Calculated properties

Mn4Zn3GaPb4 in Amm2, orthorhombic was studied in LDA (remark: not the ground state), where its net magnetization equals 1.15 Bohr magnetons per atom.
NbVF6 in I4/mmm, tetragonal (biaxial ε∥ = +4.5%, (001) plane) was studied in r2SCAN, where its net magnetization equals 0.00 Bohr magnetons per atom.
Within optB88-vdW, ReWCr10 in C2/m, monoclinic (remark: doubtful: the run may have ended in a false, metastable or unconverged electronic or spin state) is found to have a net magnetization of 0.00 Bohr magnetons per atom.
B2 MnPd was studied in HISS (remark: not the ground state), where its net magnetization equals 2.44 Bohr magnetons per atom.
Within PBEsol, MnCoNi4 in Pmm2, orthorhombic (at p = 5 GPa) is found to have a net magnetization of 0.90 Bohr magnetons per atom.
Within rev-vdW-DF2, Ni5Pb in Cmmm is found to have a net magnetization of 0.08 Bohr magnetons per atom.
HfVS2Te2 in P-3m1, trigonal (at the lattice parameters of HfSnS2Te2) was studied in LDA, where its net magnetization equals 0.20 Bohr magnetons per atom.
MgMn2Hg2Te5 in Imm2, orthorhombic (at the lattice parameters of MgCd2Hg2Te5) was studied in AM05+U, where its net magnetization equals 1.00 Bohr magnetons per atom.
Cr4PtGaS8 in F-43m was studied in PBEsol, where its net magnetization equals 0.78 Bohr magnetons per atom.
MnNi5 in Cmmm, orthorhombic was studied in vdW-DF-C09, where its net magnetization equals 1.01 Bohr magnetons per atom.
Within HSE06, Ni3Au3Pd2 in C222, orthorhombic is found to have a net magnetization of 0.38 Bohr magnetons per atom.
L21 GdPd2In (biaxial ε∥ = +2%, (001) plane) was studied in HSE06, where its net magnetization equals 1.83 Bohr magnetons per atom.
PuCl3 in P63/m was studied in BLYP+U, where its net magnetization equals 1.25 Bohr magnetons per atom.
Ir2CrGaO8 in Immm was studied in r2SCAN, where its net magnetization equals 0.06 Bohr magnetons per atom.
SnMoGe2 in Pmc21 (on the lattice of SnPbGe2) was studied in HSE06, where its net magnetization equals 0.50 Bohr magnetons per atom.
Within MS1, MnIr3 in P4/mmm (+0.75% biaxial strain in the (110) plane) (remark: not the ground state) is found to have a net magnetization of 0.00 Bohr magnetons per atom.